First-principles data

| Crystal | Symmetry | Functional | Remark | Energy of mixing from RbBe4P3 and RbBe4As3 in the R-3m structure [meV/atom] |
|---|---|---|---|---|
| RbBe4As2P | C2/m, monoclinic | r2SCAN meta-GGA | - | 9.702 |
| Rb2Be8AsP5 | P2/m, monoclinic | HSE06 hybrid DFT | doubtful: it includes the strain energy of another functional's geometry | 1.432 |